## In4Fe3RuGa4 in Imm2
DFT (PBEsol) results
mean distance from Fe to its 14 nearest neighbours: 2.911 Å